Computed values

crystal	space group	method	remark	mixing enthalpy with respect to C2/m Ti$_{2}$HgBr$_{4}$ and C2/m Ti$_{2}$HgI$_{4}$ [meV per atom]
HgTi$_{2}$I$_{2}$Br$_{2}$	C2/m	HSEsol	doubtful: it includes the strain energy of another functional's geometry	5.048
Ti2HgIBr3	Cm	rVV10	doubtful: it includes the strain energy of another functional's geometry	0.707